r²SCAN shifted to the HSE06 gap gives calcium metatantalate (space group P-31m, trigonal) a n_∞ of 1.98, an electronic part of the relative permittivity (ε_el) of 3.91, a refractive index at 589 nm of 2.02, a birefringence Δn at long wavelengths of 0.135, a Δn at 589 nm of 0.146 and an Abbe number (ν_d) of 37.
r²SCAN+U shifted to the HSE06 gap gives Li3Cr2P2O8F2 (space group P-1, triclinic) a n_∞ of 1.69, an electronic part of the relative permittivity (ε_el) of 2.84, a refractive index at 589 nm of 1.74, a birefringence Δn at long wavelengths of 0.042, a Δn at 589 nm of 0.103 and a direct absorption onset at α = 1 μm⁻¹ of 2.72 eV.
r²SCAN+rVV10 shifted to the HSE06 gap gives Tl6SI4 (space group P4/mnc, tetragonal) a n_∞ of 2.62, an electronic part of the relative permittivity (ε_el) of 6.84, a refractive index at 589 nm of 2.92, a birefringence Δn at long wavelengths of 0.073, a Δn at 589 nm of 0.219 and a direct absorption onset at α = 1 μm⁻¹ of 2.22 eV.
r²SCAN shifted to the HSE06 gap predicts that PbFrF3 (space group R3c, rhombohedral) has a n_∞ of 1.72, an electronic part of the relative permittivity (ε_el) of 2.97, a refractive index at 589 nm of 1.76, a birefringence Δn at long wavelengths of 0.004, a Δn at 589 nm of 0.003 and an Abbe number (ν_d) of 30.
r²SCAN shifted to the HSE06 gap predicts that monoclinic Na4P4O12·4H2O (space group P21/c, monoclinic) has a n_∞ of 1.48, an electronic part of the relative permittivity (ε_el) of 2.18, a refractive index at 589 nm of 1.49, a birefringence Δn at long wavelengths of 0.023, a Δn at 589 nm of 0.024 and an Abbe number (ν_d) of 82. As measured, it has a refractive index of 1.507 (at 589 nm, middle principal value).
r²SCAN shifted to the HSE06 gap gives cubic perovskite cesium cadmium fluoride (space group Pm-3m, cubic) a n_∞ of 1.57, an electronic part of the relative permittivity (ε_el) of 2.46, a refractive index at 589 nm of 1.58, an Abbe number (ν_d) of 73, a direct absorption onset at α = 1 μm⁻¹ of 6.72 eV and a calculated absorption edge offset above E_g of 1.30 eV.
r²SCAN shifted to the HSE06 gap gives Pb3K2F8 (space group C2/m, monoclinic) a n_∞ of 1.59, an electronic part of the relative permittivity (ε_el) of 2.53, a refractive index at 589 nm of 1.62, a birefringence Δn at long wavelengths of 0.042, a Δn at 589 nm of 0.046 and an Abbe number (ν_d) of 33.
r²SCAN shifted to the HSE06 gap gives RuNaCsF6 (space group P312, trigonal) a n_∞ of 1.47, an electronic part of the relative permittivity (ε_el) of 2.16, a refractive index at 589 nm of 1.49, a birefringence Δn at long wavelengths of 0.006, a Δn at 589 nm of 0.009 and a direct absorption onset at α = 1 μm⁻¹ of 2.53 eV.